MgCu2In in P4/mmm, no. 123
functional: hybrid DFT (HSE06)
elastic Debye temperature: 291.1 K

Mg3Cd3SeTe5 in P3m1, no. 156
functional: DFT-PBEsol
elastic Debye temperature: 170.3 K

BaCa4O5 in C2/m
functional: SevenNet-0 (machine-learned potential)
elastic Debye temperature: 477.0 K

Rb2Ra2S3 in C2/m, no. 12
functional: PET-MAD-S 1.6 (machine-learned potential)
elastic Debye temperature: 156.0 K

SrCaCdAsP in Cmc21, no. 36
functional: SevenNet-0+D3(BJ) (machine-learned potential)
elastic Debye temperature: 247.0 K

NbNiGe in I4/mmm, no. 139
functional: PET-OMat-S (machine-learned potential)
elastic Debye temperature: 432.7 K

In4P2NSb in P3m1, no. 156
functional: DFT-PBEsol
elastic Debye temperature: 231.4 K

CdHgZn6Te8 in P3m1
functional: DFT-PBEsol
elastic Debye temperature: 197.0 K

Ti2AuC in R3m, no. 160
functional: DFT-PBEsol
elastic Debye temperature: 320.6 K

ScTa5 in Cmmm, no. 65
functional: DFT-PBEsol
elastic Debye temperature: 243.0 K

Cd3Be2SeTe4 in I-4m2, no. 119
functional: DFT-PBEsol
elastic Debye temperature: 204.9 K

MgHgO2 in C2/c, no. 15
functional: AM05
elastic Debye temperature: 292.2 K

In4NP2As in Cm
functional: MACE-MPA-0 (machine-learned potential)
elastic Debye temperature: 259.0 K

HfTiN2 in Pmmn
functional: DFT-PBEsol
elastic Debye temperature: 634.0 K

Zr2CoSi2 in Immm, no. 71
functional: DFT-PBEsol
elastic Debye temperature: 560.0 K

IrIn2 in C2/m
functional: DFT-PBEsol
elastic Debye temperature: 219.0 K

In3Ge2Bi2 in C2/m, no. 12
functional: DFT-PBEsol
elastic Debye temperature: 112.5 K

LiNaAlGaS4 in I-4, no. 82
functional: PET-OMat-S (machine-learned potential)
elastic Debye temperature: 311.0 K

Na2ZnGeSe4 in Pc
functional: PET-MAD-S 1.6 (machine-learned potential)
elastic Debye temperature: 166.8 K

CuPdSn8 in C222, no. 21
functional: DFT-PBEsol
elastic Debye temperature: 202.7 K

Cu3NbS3Se in R3m, no. 160
functional: DFT-PBEsol
elastic Debye temperature: 296.0 K

LuCuOS in R-3m, no. 166
functional: DFT-PBEsol
elastic Debye temperature: 365.1 K

Lu2AgP2O in C2/m, no. 12
functional: DFT-PBEsol
elastic Debye temperature: 277.6 K

Na2CaGeCl6 in R3, no. 146
functional: DFT-PBEsol
elastic Debye temperature: 239.1 K

RbNaSe in P4/nmm, no. 129
functional: DFT-PBEsol
elastic Debye temperature: 192.3 K

CsKSb2SSe3 in P1, no. 1
functional: DFT (LDA)
elastic Debye temperature: 128.7 K

GaAlBSb3 in Imm2, no. 44
functional: DFT-PBEsol
elastic Debye temperature: 296.2 K

HfZrLi2 in P4mm, no. 99
functional: hybrid DFT (HSE06)
elastic Debye temperature: 246.9 K

MgRhCu2 in I-4m2, no. 119
functional: DFT-PBEsol
elastic Debye temperature: 353.2 K

CsLiTe in P4/nmm, no. 129
functional: DFT-PBEsol
elastic Debye temperature: 152.9 K

Ag3Al in P-6m2, no. 187
functional: DFT-PBEsol
elastic Debye temperature: 277.8 K

Ta2MoNi in P4/mmm, no. 123
functional: DFT-PBEsol
elastic Debye temperature: 309.2 K